Computed values

formula, space group, system, functional, Em(V_F) for 3D percolation (HSE06) [eV]
perovskite NaCoF₃, -, -, "HSE06 (on a learned potential's structures, which DFT didn't relax again where its forces were small, with any size correction from that potential's own relaxations, and in HSE06's lattice)", 0.34
PbCoMnF₆, No. 146, "ion: F, by: vacancy, directions: 3", "HSE06 (on a learned potential's structures, which DFT didn't relax again where its forces were small, with any size correction from that potential's own relaxations, and in HSE06's lattice)", 0.31